Simulation summary

Crystal, Space group, System, Method, Remark, Result
LaZnHfAs₃, P2₁/m, -, GGA-PBEsol, -, elastic-constant Debye temperature T_D 281.6 K
LaMgZn2Al2, P-3m1, -, GAM, doubtful: it relaxed to a cell whose proportions differ from the given one's by over 8%, formation energy -0.05 eV per atom
L12 PtNi₃, -, (110) in-plane biaxial strain of -2%, GGA-PBEsol, -, lowest zone-centre optic mode frequency (negative when imaginary) 160.1 cm-1
GaBAsSb, Pmm2, at 1.5 GPa, OFR2, -, volume per atom 20.0 Å³/atom
GaVO₄, Cmcm, -, GGA-PBEsol, doubtful, m_e* 2.89 mₑ
Sc₂ZnO₄, R3m, at 8 GPa, HSE, -, calculated smallest direct gap 4.914 eV
Na₂MnSnS₄, I4̄, "+3% (001) biaxial strain, out-of-plane dimension fixed", SCAN+rVV10, -, magnetization M 0.00 Bohr magnetons per atom
Sr2Fe3O5, Cmmm, -, r2SCAN+rVV10, -, magnetization M 1.13 Bohr magnetons per atom
FrBrCl, C2/m, at 3 GPa, DD-r2SCANH, -, calculated VBM–CBM gap 4.10 eV
In₆P₃As₂Sb, Pmm2, -, PET-MAD-S 1.6 (machine-learned potential), without LO-TO splitting, highest-frequency Γ mode without LO–TO splitting 313 cm-1
ordered KBr₀.₂₅Cl₀.₇₅, Imm2, -, r²SCAN, -, mean clamped-ion dielectric constant 2.006; long-wavelength refractive index n_∞ averaged over polarisation directions 1.416
CrMn₂Ni, Fm3̄m, "+3.6% (001) biaxial strain, out-of-plane dimension fixed", PET-OMat-S (machine-learned potential), -, lowest zone-centre optic mode frequency (negative when imaginary) 166.7 cm-1
BaCu₂P₂, I4/mmm, -, PET-OMAD-S (machine-learned potential), without LO-TO splitting, highest-frequency Γ mode without LO–TO splitting 286 cm-1
Fe2Mn2Al, R-3m, -, r2SCAN+rVV10, -, magnetization M 2.34 Bohr magnetons per atom
CaSeO4, Pmn21, -, GGA-PBEsol, -, lowest zone-centre optic mode frequency (negative when imaginary) 80.69 cm-1; mean clamped-ion dielectric constant 2.974; average lattice thermal conductivity at 300 K 1.690 W m⁻¹ K⁻¹; directionally averaged lattice thermal conductivity at 300 K without isotope scattering 1.694 W m⁻¹ K⁻¹; long-wavelength refractive index n_∞ averaged over polarisation directions 1.724
Lu₂AuO₂, I4/mmm, -, optB88-vdW, -, formation energy -2.83 eV per atom